Calculated properties

At the ωB97M-V//ωB97X-D3(BJ) level, the dissociation of gaseous CrF₃⁺ into CrF₂ and F⁺ (remark: not checked against measurements) shows an energy of dissociation at 0 K of 10.56 eV.
At the DFT-PBEsol level, interstitial aluminum in c-silicon (in the lowest form on its migration path) (remark: a rival form or path lies close; the same calculation in r2SCAN missed its lab check) shows a triply degenerate eigenvalue of the elastic dipole tensor (q = +1, EF = Ev, > 0 for dilatation of the crystal) of 6.8 eV.
At the r2SCAN + a wind-force scattering model level, the jump of one host Ta atom into a neighboring Ta vacancy in Ta [Im-3m] (2.86 Å jump with fractional vector 0.5, 0.5, 0.5) (remark: this method missed its lab check; its sign is often wrong in transition metals) shows an electron-wind coefficient K = Z*_wind ρ for current along the jump (negative for a push along the electron flow) of 100 μΩ-cm.
According to PBEsol ΔSCF on r2SCAN+rVV10 geometries, a C atom (in C2H6Ga; bonded to 3 H and Ga; one of 2 alike) of reacted GaMe3 (split into C2H6Ga (on O) and CH3 (on Mo)) on Mo(110) with one threefold-site O atom per two top-layer Mo atoms (2×1 periodicity) (coverage 0.89 per nm²) (remark: not checked against measurements; other products may be lower) has a shift in carbon 1s binding energy from that of carbon bonded to 3 H and Ga in trimethylgallium vapour, on adding the work function of the surface without the adsorbate of -0.59 eV.
At the r2SCAN+rVV10 level, Ir-for-W substitution in a freestanding 2H-phase WSe₂ monolayer (remark: such values missed their lab check) shows a (0/-) level relative to the valence band maximum of 1.21 eV, a (0/-) level's depth below the conduction band minimum of 0.49 eV, a charge-state transition energy E(0/-1) on the absolute vacuum scale of -4.13 eV, a (-/2-) level relative to the valence band maximum of 2.20 eV, a (-/2-) level's depth below the conduction band minimum of -0.50 eV and a charge-state transition energy E(-1/-2) on the absolute vacuum scale of -3.15 eV.
At the DFT-HSE06 level, hexagonal YRu₃B₂ [P6/mmm, hexagonal] (r2SCAN structure) shows a ballistic conductance per unit area across the (0001) plane of 0.871 ×10¹⁵ S/m², a ballistic conductance per unit area across the (101̄0) plane of 0.615 ×10¹⁵ S/m², a ballistic conductance per unit area across the (112̄0) plane of 0.625 ×10¹⁵ S/m² and a ballistic conductance per unit area across the (101̄1) plane of 0.799 ×10¹⁵ S/m².
At the ωB97M-V//ωB97X-D3(BJ) level, the gas-phase dissociative ionization e⁻ + SnEt2 → SnEt⁺ + C2H5 + 2 e⁻ (remark: not checked against measurements) shows a thermochemical threshold Eth(0 K) of 8.81 eV.
At the r2SCAN+rVV10 level, HfCl₄ adsorbed on bare Ge(111), with adatoms and rest atoms (2×2) (coverage 0.60 per nm², intact) (remark: this method missed its lab check) shows an E_slab+ads − E_slab − E_ads,free of -1.00 eV.
According to DFT-r2SCAN, a Zn atom (bonded to 4 O at 1.89 to 2.01 Å) in amorphous ternary oxide containing indium and zinc in a mole ratio of 1 to 2 (defect-free, quenched sample 2) (remark: such values missed their lab check; a learned potential made the glass) has a QCC C_Q for Zn-67 of 20.3 MHz and an EFG asymmetry parameter η of 0.72.
At the rev-vdW-DF2//r2SCAN+rVV10 level, atomic F adsorbed on bare amorphous Al₂O₃ (coverage 0.90 per nm²) (remark: not checked against measurements; one small patch, and a learned potential made the glass; a bond of the surface opens) shows an E_slab+ads − E_slab − E_ads,free of -3.42 eV and an energy of adsorption from half an isolated F₂ molecule of -2.24 eV.
At the r2SCAN-D4//rev-vdW-DF2 level, solid Ni(C12H28NP2SeTe)2 (C12H28NP2SeTe has SMILES CC(C)P(=[Se])(N=P([Te-])(C(C)C)C(C)C)C(C)C) (molecular crystal, space group P-1, 1 formula unit per primitive cell) (remark: the same calculation in rev-vdW-DF2 missed its lab check on differences between like compounds) shows a magnitude of the static lattice energy (vibrations neglected) of 194.0 kJ/mol, a solid-to-gas enthalpy change at 298 K of 192.2 kJ/mol and a dispersion component (D4) of the static energy of sublimation of 138.6 kJ/mol.
At the ωB97M-V/SMD//B3LYP-D4 with no outer waters level, the aqueous conversion of [Ta(C4H2O4)(OH)3(H2O)] (octahedral, singlet, ligand bound by 2 carboxyl O) to [Ta(C4H2O4)(OH)3(H2O)2] (octahedral, singlet, ligand bound by 1 carboxyl O) (balanced by liquid water; ligand, in any protonation state: maleate) (remark: not checked against measurements) shows a standard-state Gibbs free energy change (25 °C) of 18.8 kJ/mol.